First-principles data

crystal; case; theory; d_min(F-Ta) at the F solute [Å]; d_min(F-N) at the F solute [Å]; Bader charge on the F solute atom [e]; V_Vor(F solute) [Å³]
interstitial F at the (11-21) twin boundary in WC-type TaN; most stable site, one solute atom per 0.66 nm²; DFT-r2SCAN; 1.96; 2.21; -0.77; 10.4